Computed values

The (10-1) surface of Ag2PdPtS4 in C2/m was studied in r²SCAN, where its surface energy σ equals 0.55 J/m².
Within r²SCAN, a (01-12)-oriented rhombohedral MgV2B6 surface in R-3m is found to have a surface energy σ of 2.83 J/m².
The (001) surface of CaB2C2 in I4/mcm was studied in r²SCAN, where its surface energy σ equals 1.39 J/m².
a (120)-oriented orthorhombic Co7ZnB4 surface in Amm2 was studied in r²SCAN, where its surface energy σ equals 2.52 J/m².
Within GGA-PBEsol, a (310)-oriented tetragonal MgPt2Be2 surface in P4_2/mnm is found to have a surface energy σ of 1.82 J/m².
Within r²SCAN, a (111)-oriented cubic CuIn8O8 surface in Fm-3m is found to have a surface energy σ of 0.59 J/m².
Within r²SCAN, a (111)-oriented monoclinic Sb2TeO8 surface in P2_1/c is found to have a surface energy σ of 1.32 J/m².
Within r²SCAN+U, a (310)-oriented orthorhombic TiNb2V2O6 surface in Cmcm is found to have a surface energy σ of 1.74 J/m².
Within r²SCAN+rVV10, a (02-21)-oriented rhombohedral AcN surface in R3m is found to have a surface energy σ of 1.10 J/m².
a (101)-oriented orthorhombic PbSc2Te4 surface in Pnma was studied in r²SCAN, where its surface energy σ equals 0.46 J/m².
The (105) surface of Ta2NbRe2 in I4/mmm was studied in r²SCAN, where its surface energy σ equals 3.11 J/m².
Within r²SCAN, the (112) surface of Zr4Ni4GaGe2As in I-42m (no spin) (remark: may be polar) is found to have a surface energy σ of 2.02 J/m².
Within r²SCAN, a (012)-oriented monoclinic Na2IrTaO6 surface in P2_1/c is found to have a surface energy σ of 1.33 J/m².
Within r²SCAN, a (0001)-oriented trigonal CaTa2O6 surface in P-31m is found to have a surface energy σ of 0.78 J/m².
Within r²SCAN+rVV10, the (101) surface of AgSi2P3 in Cc is found to have a surface energy σ of 0.85 J/m².
Within r²SCAN+rVV10, a (001)-oriented orthorhombic CsZnInAs2 surface in Pnma (remark: perhaps lowered by a distortion) is found to have a surface energy σ of 0.47 J/m².